With RPBE ΔSCF on r²SCAN+rVV10 geometries, we obtain for a surface Cu atom (bonded to H and 9 Cu; level with the adsorbate-free surface's top heavy atom; one of 3 alike) beside reacted SiH3(NiPr2) (split into C6H16NSi (on Cu) and H (on Cu)) on bare Cu(111) (coverage 1.14 per nm²) (remark: its lab check passed, but had no case like this; other products may be lower) a Cu 2p3/2 core-level binding energy relative to EF (calibrated against one experimental peak) of 932.71 eV and a Cu 2p3/2 core-level shift with respect to the substrate line of -0.10 eV.